formula; space group; method; magnetic moment [μB/atom]
Re25Ga4; I-43m; r2SCAN; 0.00